Formula, Method, Remark, Result
the gas-phase reaction W(C6H6)2 → W(C6H6) + C6H6, ωB97M-V//PBE0-D3(BJ), not checked against measurements; a ground state's spin is unsure, enthalpy of reaction at 298 K 388.7 kJ/mol
gas-phase protolysis Si(CH3)3(N(CH3)2) + HCOOH → Si(CH3)2(N(CH3)2)(OCHO) + CH4, CCSD(T)//ωB97X-D3(BJ), -, ΔH_rxn at 298 K -121.9 kJ/mol
reaction MoO2Br2(g) + SiH2Cl2(g) → MoO2(SiHCl2)Br(g) + HBr(g), PBE0-D3(BJ)//ωB97X-D3(BJ), "not checked against measurements; a species has a lower, rearranged form", ΔH_rxn at 298 K 114.3 kJ/mol
gas-phase reaction Zn(C2H5)Cl → ZnHCl + C2H4, ωB97M-V//PBE0-D3(BJ), not checked against measurements, enthalpy of reaction at 298 K 104.2 kJ/mol